DFT results

## SiC in F-43m, O_i at the 90° C-core Shockley partial, Burgers vector 1/6⟨112⟩, line along ⟨110⟩, glide plane (111), core structure: glide set, with the double-period reconstruction, one defect per 12.3 Å of line
DFT-r2SCAN results
d_min(O–X) in bulk, X = any neighboring atom, charge state 0: 1.40 angstrom
Löwdin atomic charge on O in the bulk (q = 0): -0.58 e
defect-induced volume change upon relaxation in the bulk, charge 0: 10.3 Å^3